Simulation summary

Calculations on an interstitial O₂ molecule in a-InGaZnO of composition In:Ga:Zn = 3:1:2 (at a site beside a void where it rests at charge 0 as a triplet O2 molecule, with O bonded to Zn at 2.45 Å, and O bonded to no metal, Fermi level at the conduction band minimum, against O2 gas) with HISS (remark: a learned potential made the glass; not checked against measurements, and a related check on crystals missed; without dispersion; one site in one model; includes a lasting rearrangement of the glass) yield a defect formation energy, q = -1 of 0.58 eV.